First-principles data

compound	symmetry	system	theory	remark	ionization energy [eV]
Zr4YO9	P1	(001) surface plane, top layer YO, then O, Zr and 2 O, from the bulk band edges	r2SCAN	-	3.38
SeO2	P4_2/mbc	(100) surface plane, top layer O, then SeO2, from the bulk band edges	HSE06	-	9.24
Ag2SnGeS4	Pmn21	(010) surface, ending in 2 S over 2 Ag, from the bulk band edges	r2SCAN	-	5.67
Ca2InOsO6	P21/c	(001) surface, ending in O over 2 Ca, from the bulk band edges	r2SCAN	-	3.45
CaFeO2Cl	C2/m	(10-1) surface, ending in Cl over FeO2, from the bulk band edges	HSE06	-	7.01
Ga4SbAs3	P-43m	(210) surface plane, top layer half a plane of Ga, then Ga and 2 As, from the bulk band edges	HSE06	-	5.02
Ba3Cr2WO9	P63/mmc	(10-10) surface, ending in 2 O over Ba2Cr2O2, from the bulk band edges	HSE06	-	5.22
Li2AgSb	F-43m	(331) surface, ending in half a plane of Li over Li and Sb, from the bulk band edges	r2SCAN	-	3.29
alpha-RuP4	-	(001) surface plane, top layer 2 P, then P, from the bulk band edges	r2SCAN	-	5.61
C8H12MnN10O2	Cc	(010) surface, ending in H over H, 2 H, C2N (out of C2ON3), N, H, C, CN, H, ON2 (out of C2ON3) and H, from the bulk band edges	HSE06	-	5.68
BaZn2O3	Immm	(010) surface, ending in BaZn2O3 over BaZn2O3, from the bulk band edges	HSE06	-	5.14
Sr6CaSnB6O18	R-3	(31-42) surface plane, top layer Sr (out of Sr3B3O5), then O, half a plane of O, half a plane of O, Sr2B3O5 (out of Sr3B3O5) and O, from the bulk band edges	r2SCAN	-	5.64
C30H28Co2N6O10	P-1	(10-1) surface, ending in H (out of C3H3) over O (out of CNO), half a plane of H, H, O, H (out of CH), N (out of CNO), O (out of C2O), CoH (out of CoHN2), CH (out of C3H3), C2O (out of C2H3O), 2 C, CH (out of CH2) and C, from the bulk band edges	r2SCAN+rVV10	-	4.39
Ga2GeO4	Ama2	(010) surface plane, top layer half a plane of O, then Ge, from the bulk band edges	HSE06	-	8.28
RhTe6Br3	R-3c	(11-20) surface plane, top layer Br, then Te2Br2, from the bulk band edges	r2SCAN+rVV10	-	6.09
Pr3NS3	Pnma	(101) surface, ending in half a plane of S over half a plane of S and Pr, from the bulk band edges	r2SCAN	4f levels left out	5.25
Sr3NF3	Pm-3m	(210) surface, ending in SrF2 over Sr2NF, from the bulk band edges	r2SCAN	-	2.40
Mn2Ca4O7	Cmce	(201) surface plane, top layer CaO, then 2 O, Ca, Mn and O, from the bulk band edges	HSE06	-	4.31
VZn2BiO6	P-1	(010) surface plane, top layer ZnO, then O, from the bulk band edges	r2SCAN	-	6.71
Mn2CaP2	P-3m1	(10-11) surface plane, top layer Mn, then P, from the bulk band edges	HSE06	-	4.08
AuK2Sb	Cmcm	(100) surface plane, top layer K, then AuSb, from the bulk band edges	HSE06	-	2.20
Li4GeO4	Cmcm	(111) surface plane, top layer O, then Li and 2 Li, from the bulk band edges	r2SCAN	-	6.23
AgCuHgSiSe4	I-4	(103) surface, ending in Se over Si, from the bulk band edges	r2SCAN	-	5.32
Cu3PSe2S2	Pmn2_1	(100) surface plane, top layer CuPSe2, then S, from the bulk band edges	HSE06	-	5.98